DFT results

Formula; Space group; Functional; Bulk modulus B [GPa]; experiment
gamma''-NbNi3; I4/mmm; DFT (PBEsol); 233; -
fluorite-type SrCl2; -; PET-OMAD-S+D3(BJ) (machine-learned potential); 42; bulk modulus 36.81 GPa (fluorite, 298 K, adiabatic, from single-crystal constants, Brillouin scattering elastic constants)